Computed values

Task: estimate the r2SCAN+rVV10 result for monoclinic SrCe$_{2}$PuAs$_{4}$ (P2/m, #10).
Answer: 5d-projected electron count per Ce site in the occupied bands 2.1, 4f-projected electron count per Ce site in the occupied bands 1.0, DOS-weighted average of E − E$_{F}$ over occupied Ce 4f states -0.59 eV, 6d-projected electron count per Pu site in the occupied bands 2.2, 5f-projected electron count per Pu site in the occupied bands 5.3 and DOS-weighted average of E − E$_{F}$ over occupied Pu 5f states -0.98 eV

Task: estimate the r2SCAN meta-GGA result for triclinic CaAgF$_{6}$ (P$\bar{1}$, #2).
Answer: stiffness coefficient c$_{45}$ -2.7 GPa, stiffness coefficient c$_{46}$ -2.2 GPa and stiffness coefficient c$_{56}$ 12.0 GPa

Q: What does r2SCAN+rVV10 give for monoclinic Er$_{4}$OsBr$_{4}$ (C2/c, #15)?
A: The electron DOS effective mass is 7.3 mₑ, the conduction-band effective DOS at 300 K is 5e+20 cm⁻³, the energy difference between the first and second conduction bands is 0.00 eV, the effective mass of a hole (m*$_{h}$) is 1.8 mₑ, the density of states effective mass of holes is 6.1 mₑ and the effective density of states in the valence band at 300 K is 3.8e+20 cm⁻³.

Q: What does r2SCAN+rVV10 give for triclinic C$_{11}$H$_{9}$Cl$_{2}$NO$_{5}$ (P$\bar{1}$, #2)?
A: The 2p-projected electron count per C site in the occupied bands is 2.5, the band center ε_2p − E$_{VBM}$ of occupied C states is -5.71 eV, the 1s-projected electron count per H site in the occupied bands is 0.5, the band center ε_1s − E$_{VBM}$ of occupied H states is -6.98 eV, the 2p-projected electron count per O site in the occupied bands is 4.7 and the band center ε_2p − E$_{VBM}$ of occupied O states is -4.15 eV.

Task: estimate the r2SCAN+U shifted to the HSE06 gap result for monoclinic Mn$_{2}$Nb$_{3}$VO$_{12}$ (Pc, #7).
Answer: calculated E$_{onset}$ − E$_{g}$ 0.03 eV, optical absorption edge at 10 μm⁻¹ (direct transitions only) 2.42 eV, 589 nm absorption coefficient due to k-conserving transitions 0.00 per μm and limiting efficiency of a 0.5-micrometre-thick solar cell based on the direct absorption spectrum 16.1 %

Q: What does r2SCAN meta-GGA give for rhombohedral Sc$_{3}$O$_{3}$(PO$_{4}$) (R3m, #160)?
A: The E$_{hull}$ is 79 meV per atom, the cohesive energy E$_{c}$ is 6.61 eV/atom and the crystal density is 3.20 g cm⁻³.

Q: What does r2SCAN meta-GGA give for cubic ye'elimite (Ca4Al6O12(SO4)) (I-43m)?
A: The VB1–VB2 splitting is 0.17 eV.

Task: estimate the HSE06 hybrid DFT result for K3Ca2PuO6 (C2/m).
Answer: calculated minimum direct band gap 3.19 eV

Task: estimate the r2SCAN meta-GGA result for tetragonal V$_{4}$GaAl$_{4}$ (I4/mmm, #139).
Answer: ratio of absorption cross-section to particle volume for a small sphere suspended in water at wavelengths of 400 to 700 nm 9.8 μm²/μm³ and ratio of absorption cross-section to particle volume for a small sphere suspended in water at wavelengths of 700 to 1350 nm 3.8 μm²/μm³

Task: estimate the r2SCAN meta-GGA result for rhombohedral Ba$_{3}$YAl$_{8}$ (R3m, #160).
Answer: electric field gradient V$_{zz}$ at Y 0.28 ×10²¹ V/m² and η of the EFG at Y 0.00

Task: estimate the r2SCAN meta-GGA result for monoclinic Ca$_{2}$Fe$_{2}$P$_{2}$N (C2/m, #12).
Answer: E$_{f}$ -0.96 eV/atom

Task: estimate the r2SCAN meta-GGA result for tetragonal VNiPd$_{6}$ (P4/mmm, #123).
Answer: E$_{f}$ -0.15 eV/atom